DFT results

AbC BcA-stacked ZrSSe/SnS2 heterobilayer with ZrSSe on top, ordered Se-Zr-S from the bottom, sites lettered from the bottom, anions in capitals, strained to a common lattice; HSE06-D3(BJ) on r²SCAN+rVV10 geometries (remark: not checked against measurements); ΔV (top vacuum − bottom vacuum) 88.5 mV